compound  space group  theory  remark  energy of mixing from TiMoSe4 and TiWSe4 in the P-6m2 structure [meV/atom]
WMo2Ti3Se12  P-62m  LDA  doubtful: it includes the strain energy of another functional's geometry  -0.554